DFT results

r2SCAN with semicore states gives an In atom (bonded to 6 O at 2.04 to 2.36 Å) in amorphous InGaZnO4 (cooled at 270 K/ps) (defect-free, quenched sample 5) (remark: such values missed their lab check, which had only other elements; a learned potential made the glass) a ¹¹⁵In quadrupole coupling C_Q (eQV_zz/h) of -156 MHz.